[PBE0@PBE] 10H-PbI2 in No. 156, atomically thin sheet, thickness 1 layer: electron affinity = 3.18 eV
[DFT (r2SCAN)] monoclinic In3Sc2YN6 in No. 12, (1 0 0) surface, d_slab = 13.9 Å: electron affinity = 2.69 eV
[HSE06@PBE] α-cristobalite SiO2 in No. 92, (0 0 1) surface, d_slab = 8.8 Å: electron affinity = 4.02 eV [experiment: SiO2 (amorphous): electron affinity = 0.9 eV (300 K, approximate)]
[HSE06@PBE] diamond (C), (1 1 0) surface, H-terminated 3.8 Å slab: electron affinity = 0.89 eV
[DFT (PBE)] MgSnO2 in P21/m, (010) surface, 3.5 Å film: electron affinity = 2.98 eV
[rev-vdW-DF2] monoclinic GeBiSbTe4 in No. 12, atomically thin sheet, N = 2 layers: electron affinity = 4.38 eV
[DFT (PBEsol)] trigonal SnCdPbTe3 in No. 156, (11-20) surface, d_slab = 6.6 Å (remark: doubtful: the cell's symmetry or starting geometry may have kept it from a lower structure): electron affinity = 4.34 eV
[DFT (PBE)] monoclinic ZnBe3STeSe2 in No. 8, (0 1 0) surface, d_slab = 15.2 Å: electron affinity = 3.97 eV
[DFT (PBE)] WMoSe3Te in P2/m, sheet, 2 layers: electron affinity = 4.04 eV
[DFT (PBEsol)] tetragonal CdKSb in No. 129, (1 0 0) surface, d_slab = 7.2 Å: electron affinity = 3.12 eV
[DFT (PBEsol)] SnSi2Ge3 in Imm2, (010) surface, 12.0 Å film, hydrogen-capped: electron affinity = 3.61 eV
[DFT (PBE)] rhombohedral Al4GaAs4Sb in No. 160, (11-20) surface, d_slab = 6.2 Å: electron affinity = 4.91 eV